Computed values

We ran MACE-MPA-0 (machine-learned potential) on ZrMo3 (Immm) and found that its volume is 17.0 Å3/atom.
When Zr2Pd2InBi (I-42d) is calculated with r2SCAN, the reciprocal of the direction-averaged inverse hole effective mass is 0.565 m_e, the Voigt–Reuss–Hill shear modulus is 52.69 GPa, the isotropic Young's modulus in the Voigt–Reuss–Hill (VRH) scheme is 137.6 GPa, the C11 is 179.9 GPa and the C12 is 88.72 GPa.